Simulation summary

4H-SiC in P63mc, hexagonal, substitutional arsenic on the silicon site neighboring a vacancy on the silicon sublattice, 4H polytype, charge -1, spin 1, on the quasi-cubic site of Si and the quasi-cubic site of Si, about C1 symmetry, nucleus: C with 3 Si at 1.83 to 1.85 Å, 3.4 Å from the atom with the most spin; r2SCAN on HSE06 geometries (remark: in a test radical the isotropic part was over 25% off the all-electron value); isotropic ¹³C hyperfine coupling constant 83.1 MHz; ¹³C anisotropic hyperfine parameter b (A∥ = a + 2b) 28.7 MHz